First-principles data

HSE06-D3(BJ)//r2SCAN+rVV10 run on methylated amorphous SiO2 (a model of SiOCH), with 2.8 Si-CH3 and 1.4 OH per nm², reaction [C4H12NSi]* + Ru(tmm)(CO)3 → [C4H12NSi]Ru(tmm)(CO)2* + CO (Ru(tmm)(CO)3 = tricarbonyl(trimethylenemethane)ruthenium) at a full inhibitor layer of bis(dimethylamino)dimethylsilane (bound by SiMe2(NMe2)2 + H* → SiC4H12N* + C2H7N; 0.7 per nm²), 1.45 nm² cell (remark: not checked against measurements; an unconfirmed saddle; one patch of a glass that a learned potential made; the slab may have a lower form) finished: apparent barrier (transition state vs. separated reactants) = 1.42 eV, ETS − EIS, with the adsorbed state as initial state (IS) = 2.09 eV